DFT results

* cubic PdCuGa2 (Fm-3m): GGA-PBEsol volume 14 Å³ per atom
* hexagonal Mo4InGeC2 (P-6m2): GGA-PBEsol bulk modulus K 208 GPa
* monoclinic Cs2Au2Zn2TeSe3 (Cm): r2SCAN+D4 (remark: doubtful) average electron effective mass 0.34 m0
* tetragonal Hf3NbC2N2 (P4/mmm): HSE density of states N(E) averaged over approximately EF ± 0.2 eV 0.244 states/eV per atom
* tetragonal Pb2AlNbO6 (I4/m): GGA-PBEsol volume 12 Å³ per atom
* rhombohedral BaBiO3 (R-3), -1.6% uniaxial strain along [0001]: GGA-PBEsol lowest zone-center optical phonon frequency (negative if imaginary) 14.97 cm⁻¹
* HfSi (Cmcm): rev-vdW-DF2 (remark: doubtful: it includes the strain energy of another functional's geometry) heat of formation -0.8 eV atom⁻¹; vs experiment: HfSi (Pnma): formation enthalpy = -142.26 kJ/mol
* CsRbCa2Bi2 (P4mm): GGA-PBEsol (remark: doubtful) average high-frequency dielectric constant 7.135, long-wavelength index of refraction (isotropic average) 2.671
* orthorhombic InGa2N3 (Imm2): PET-OMat-S (machine-learned potential) heat of formation -0.3 eV atom⁻¹
* trigonal NbMo2Se2Te4 (P3m1), -4.5% biaxial strain in the (0001) plane: r2SCAN+rVV10 lattice parameter a 3.355 Å, c-axis lattice parameter 21.61 Å, density 7.514 g/cc, average distance from each atom to its closest neighbor 2.654 Å, shortest Se–neighbor distance in the first coordination shell 2.575 Å, maximum distance from Se to its first-shell neighbors 2.578 Å
* rhombohedral BTeF (R3m): PET-MAD-S 1.6+D3(BJ) (machine-learned potential) heat of formation -1.1 eV atom⁻¹
* rhombohedral PdHgF6 (R-3), on the lattice of NiHgF6: GGA-PBEsol lowest zone-center optical phonon frequency (negative if imaginary) 98.43 cm⁻¹, average high-frequency dielectric constant 4.308, long-wavelength index of refraction (isotropic average) 2.075, optical birefringence (extraordinary minus ordinary) 0.050
* monoclinic AgCuGa2Se2Te2 (C2): GGA-PBEsol heat of formation -0.3 eV atom⁻¹
* trigonal ordered VTe0.5Se1.5 (P-3m1): LDA (remark: doubtful: it includes the strain energy of another functional's geometry) heat of formation -0.6 eV atom⁻¹
* LaYSbTe (R3m): HSE lowest zone-center optical phonon frequency (negative if imaginary) 106.8 cm⁻¹
* HfZrTiS2Se4 (Cm): r2SCAN+D3(BJ) computed energy band gap 0.4 eV